We ran DFT-HSE06 on delafossite YCuO2 in No. 166 (biaxial ε∥ = -2.4%, (10-10) plane) and found that its strain normal to the (10-10) plane is 1.951 %.